| formula | symmetry | system | functional | remark | formation energy [eV] |
|---|---|---|---|---|---|
| Cd2HgZn2S5 | Cm | neutral Zn vacancy (site 2 of 2), 30-atom cell, from the pure elements | r2SCAN | - | 4.48 |
| Al1 Y4 Zn3 | No. 47 | neutral vacancy on the Al sublattice, 32 atoms per supercell, pure elements as reference | HSE06 | doubtful: it includes the strain energy of another functional's geometry | 1.75 |
| Al6 Ni5 Pt1 | No. 47 | neutral Pt-on-Al antisite (next to 6 Al and 8 Ni), 24 atoms per supercell, pure elements as reference | LDA | doubtful: it includes the strain energy of another functional's geometry | 0.45 |
| Au1 Cs1 I4 O12 | No. 5 | neutral vacancy on the O sublattice (site 4 of 6), 36 atoms per supercell, pure elements as reference | r2SCAN | - | 1.33 |
| Mg2IrSi2 | P4/mbm | neutral Si interstitial, 40-atom cell, from the pure elements | OFR2 | doubtful: it includes the strain energy of another functional's geometry | 0.58 |
| Cr1 Pt1 | No. 123 | neutral Pt-on-Cr antisite, 32-atom supercell, Cr-rich conditions | MACE-MPA-0 (machine-learned potential) | not the ground state | -0.07 |
| Fe7Rh | R-3m | neutral Fe vacancy (next to 11 Fe and 3 Rh), 32-atom cell, Fe-rich | r2SCAN | - | 1.99 |
| Mg6 O8 Si1 | No. 225 | neutral vacancy on the O sublattice (6-fold site), 60 atoms per supercell, pure elements as reference | SevenNet-l3i5 (machine-learned potential) | - | 7.43 |